First-principles data

- tetragonal ordered Ba0.5Ca0.5Te (P4/mmm): MS-B86bl computed E_gap 1.99 eV
- anatase-type tin dioxide: GGA-PBEsol computed E_gap 1.53 eV [measured: SnO2 (rutile, P42/mnm): band gap = 3.5 eV]